With WC, we obtain for CsKAg2F6 (space group I422, no. 97) (remark: doubtful: it includes the strain energy of another functional's geometry) a mixing energy relative to CsAgF3 and KAgF3 in the I4/mcm structure of 2.861 meV per atom.